- K$_4$MgP$_2$ (R-3m, rhombohedral), temperature: 300: Boltzmann equation in PET-MAD (on a structure that the potential relaxed and DFT didn't) free path beyond which half of the heat is carried at 300 K by the Boltzmann equation in a learned potential 10.0 nm